Simulation summary

HSE06 on r2SCAN+rVV10 geometries run on polar o-phase (Pca21) ZrO2 (101) film with 8 layers of metal ions and vacuum on both sides, polar axis ∥ c, biaxial strain ε = +3%, 1 × (OH⁻ on the +P face, H⁺ on the −P face) added per 39 Å² surface cell (remark: not checked against measurements; the bare film is only metastable; sensitive to the arrangement of H) finished: change in ionisation energy from the bare film (from the bulk band edge, mean of both faces) = 0.40 eV